phonons at Γ and the response to a field (r2SCAN+rVV10) predicts that chalcopyrite CdSiAs2 (space group I-42d) has an AMSET input static dielectric constant ε0 of 13.6 and an effective polar optical phonon energy ħω_po of 26 meV.